Computed values

tetragonal bismuth oxyselenide (Bi2O2Se) (space group I4/mmm) / GGA-PBE / elastic stiffness c33: 112.8 GPa / elastic stiffness c44: 11.04 GPa
SnSi5 (space group I-4m2) / DFT-LDA / elastic stiffness c33: 142.2 GPa / elastic stiffness c44: 66.83 GPa
K2ClF (space group P4/mmm) / GGA-PBE / elastic stiffness c33: 43.81 GPa / elastic stiffness c44: 8.32 GPa / Poisson's ratio (Voigt–Reuss–Hill average): 0.260 / longitudinal sound velocity vl (polycrystalline): 4.175 km s⁻¹ / isotropic aggregate VS: 2.379 km s⁻¹ / Debye temperature (elastic): 261.6 K
MgCdZnO3 (space group P3m1) / GGA-PBEsol / elastic stiffness c33: 285.2 GPa / elastic stiffness c44: 61.25 GPa / Poisson's ratio (Voigt–Reuss–Hill average): 0.318 / longitudinal sound velocity vl (polycrystalline): 6.220 km s⁻¹ / isotropic aggregate VS: 3.216 km s⁻¹ / Debye temperature (elastic): 486.7 K
ScSi2TaO8 (space group I-4m2) / GGA-PBEsol / elastic stiffness c33: 492.3 GPa / elastic stiffness c44: 110.9 GPa / Poisson's ratio (Voigt–Reuss–Hill average): 0.294 / longitudinal sound velocity vl (polycrystalline): 8.343 km s⁻¹ / isotropic aggregate VS: 4.506 km s⁻¹ / Debye temperature (elastic): 686.4 K
rhombohedral Hf8O13 (space group R-3) / GGA-PBE / elastic stiffness c33: 214.3 GPa / elastic stiffness c44: 87.40 GPa / Poisson's ratio (Voigt–Reuss–Hill average): 0.314 / longitudinal sound velocity vl (polycrystalline): 5.149 km s⁻¹ / isotropic aggregate VS: 2.680 km s⁻¹ / Debye temperature (elastic): 369.1 K
hexagonal Mo3ReS8 (space group P-6m2) / GFN1-xTB (tight binding) (remark: doubtful: it relaxed to a cell whose proportions differ from the given one's by over 8%) / elastic stiffness c33: 78.80 GPa / elastic stiffness c44: 5.08 GPa
hexagonal ordered Si0.5Ge0.5 (space group P-6m2) / r²SCAN / elastic stiffness c33: 201.9 GPa / elastic stiffness c44: 48.93 GPa / Poisson's ratio (Voigt–Reuss–Hill average): 0.212 / HV (empirical estimate): 9.093 GPa / longitudinal sound velocity vl (polycrystalline): 6.506 km s⁻¹ / isotropic aggregate VS: 3.931 km s⁻¹
Cs2BrI (space group P4/mmm) / GGA-PBEsol / elastic stiffness c33: 26.65 GPa / elastic stiffness c44: 2.49 GPa
hexagonal tungsten(VI) oxide (space group P6/mmm) / GGA-PBEsol / elastic stiffness c33: 596.5 GPa / elastic stiffness c44: 60.47 GPa
trigonal ordered ZrS0.5Se1.5 (space group P3m1) / GFN1-xTB (tight binding) (remark: doubtful: it relaxed to a cell whose proportions differ from the given one's by over 8%) / elastic stiffness c33: 67.49 GPa / elastic stiffness c44: 4.98 GPa / Poisson's ratio (Voigt–Reuss–Hill average): 0.357
Ba2TiZrO6 (space group P4/mmm) / r²SCAN / elastic stiffness c33: 319.2 GPa / elastic stiffness c44: 105.9 GPa / Poisson's ratio (Voigt–Reuss–Hill average): 0.237 / longitudinal sound velocity vl (polycrystalline): 7.154 km s⁻¹ / isotropic aggregate VS: 4.198 km s⁻¹ / Debye temperature (elastic): 577.0 K
MAX-phase niobium gallium carbide / r²SCAN / elastic stiffness c33: 293.5 GPa / elastic stiffness c44: 143.2 GPa
tetragonal Y2Sc5InN8 (space group P4/mmm) / GGA-PBEsol / elastic stiffness c33: 372.6 GPa / elastic stiffness c44: 138.1 GPa / Poisson's ratio (Voigt–Reuss–Hill average): 0.217 / longitudinal sound velocity vl (polycrystalline): 8.371 km s⁻¹ / isotropic aggregate VS: 5.035 km s⁻¹ / Debye temperature (elastic): 720.3 K
trigonal B2NP (space group P3m1) / DFT-LDA / elastic stiffness c33: 684.1 GPa / elastic stiffness c44: 177.6 GPa
rhombohedral ordered Zr0.5Ti0.5O2 (space group R-3m) / GGA-PBEsol / elastic stiffness c33: 328.7 GPa / elastic stiffness c44: 178.1 GPa / Poisson's ratio (Voigt–Reuss–Hill average): 0.329 / longitudinal sound velocity vl (polycrystalline): 8.358 km s⁻¹ / isotropic aggregate VS: 4.219 km s⁻¹ / Debye temperature (elastic): 654.8 K